First-principles data

When BaSiGe (Amm2) is calculated with PET-OMAD-S (machine-learned potential), the volume is 26.1 Å³ per atom. We ran r²SCAN+rVV10 on SnVGe (P3$_{2}$12) and found that its volume is 17.0 Å³ per atom. We ran r²SCAN-L on ZnMg$_{5}$Ni$_{4}$Sr$_{2}$ (Cmmm) and found that its volume is 19.7 Å³ per atom. When SnCd$_{2}$GeP$_{3}$As (P1) is calculated with PET-OMat-S+D3(BJ) (machine-learned potential), the volume is 24.4 Å³ per atom. We ran GFN1-xTB (tight binding) on Pt$_{8}$Hf (C2/m) and found that its volume is 18.1 Å³ per atom. We ran HSE06 on AgYSSe (P2$_{1}$) and found that its volume is 23.3 Å³ per atom. When Th$_{4}$N$_{2}$Bi$_{2}$SO (C222) is calculated with r2SCAN, the volume is 23.5 Å³ per atom. We ran PET-OMat-S (machine-learned potential) on Al$_{5}$CoTaTi$_{3}$ (P4mm) and found that its volume is 15.4 Å³ per atom.